| crystal | symmetry | system | functional | remark | formation enthalpy [eV] |
|---|---|---|---|---|---|
| Ge$_{3}$Si | No. 148 | neutral V$_{\mathrm{Si}}$, 64-atom host supercell, Si-rich regime | DFT-LDA | doubtful: it includes the strain energy of another functional's geometry | 1.05 |
| Zr$_{2}$Zn$_{3}$ | No. 127 | neutral V$_{\mathrm{Zn}}$ (4-fold site), 30-atom host supercell, Zr-rich regime | vdW-DF2 | doubtful: it includes the strain energy of another functional's geometry | 1.12 |
| LaY$_{5}$As$_{6}$ | No. 12 | neutral V$_{\mathrm{Y}}$ (site 2 of 3), 36-atom cell, μ$_{i}$ = μ$_{i}$(pure element) | PET-MAD-S 1.6 (machine-learned potential) | - | 6.06 |
| ZrNi$_{2}$Cu | No. 139 | neutral Zr$_{\mathrm{Ni}}$, 32-atom cell, μ$_{i}$ = μ$_{i}$(pure element) | MACE-MPA-0 (machine-learned potential) | - | 1.74 |
| MgCd$_{2}$Zn$_{4}$Te$_{7}$ | No. 160 | neutral Mg$_{\mathrm{Zn}}$ (site 1 of 4), 42-atom cell, μ$_{i}$ = μ$_{i}$(pure element) | HSE06 hybrid DFT | - | -0.85 |
| HfMoGa$_{6}$ | No. 123 | neutral Hf$_{\mathrm{Ga}}$ (next to 8 Ga and 4 Hf), 32-atom cell, μ$_{i}$ = μ$_{i}$(pure element) | DFT (PBEsol) | - | 1.35 |
| Ta2Si | Pnma | neutral Si vacancy, 24-atom cell, Si-rich | DFT (PBEsol) | - | 3.65 |
| Hf$_{4}$ZrSSe$_{9}$ | No. 156 | neutral Zr$_{\mathrm{Hf}}$ (site 4 of 4), 45-atom cell, μ$_{i}$ = μ$_{i}$(pure element) | DFT-LDA | doubtful: it includes the strain energy of another functional's geometry | -0.14 |
| VCuZn$_{6}$ | No. 123 | neutral Zn$_{\mathrm{V}}$, 32-atom cell, μ$_{i}$ = μ$_{i}$(pure element) | DFT (PBEsol) | - | 0.38 |
| Cd4Zn4Se7Te | Pmm2 | neutral Zn interstitial, 32-atom cell, from the pure elements | MACE-MPA-0 (machine-learned potential) | - | 1.85 |
| Nb$_{4}$Mn$_{5}$Al | No. 123 | neutral V$_{\mathrm{Nb}}$ (14-fold site), 40-atom cell, μ$_{i}$ = μ$_{i}$(pure element) | MACE-MPA-0 (machine-learned potential) | - | 3.32 |
| Nb13Au3 | Pmmm | neutral Nb vacancy (site 4 of 6), 32-atom cell, Nb-rich | HSE06 hybrid DFT | doubtful: it includes the strain energy of another functional's geometry | 3.28 |
| Ba$_{2}$YB$_{2}$O$_{6}$Cl | No. 11 | neutral V$_{\mathrm{O}}$ (site 3 of 4), 48-atom cell, μ$_{i}$ = μ$_{i}$(pure element) | DFT (PBEsol) | - | 6.38 |
| MgPt$_{2}$ | No. 141 | neutral Mg$_{\mathrm{Pt}}$ (next to 4 Mg and 8 Pt), 24-atom host supercell, Mg-rich regime | r2SCAN+SOC | doubtful: it includes the strain energy of another functional's geometry | -1.60 |
| ScHf$_{3}$N$_{2}$ | No. 164 | neutral O$_{\mathrm{i}}$, 36-atom cell, μ$_{i}$ = μ$_{i}$(pure element) | MACE-MPA-0 (machine-learned potential) | - | -4.92 |
| Sc$_{3}$ZrPd$_{12}$ | No. 123 | neutral V$_{\mathrm{Pd}}$ (site 4 of 5), 32-atom cell, μ$_{i}$ = μ$_{i}$(pure element) | PET-OMAD-S (machine-learned potential) | - | 1.83 |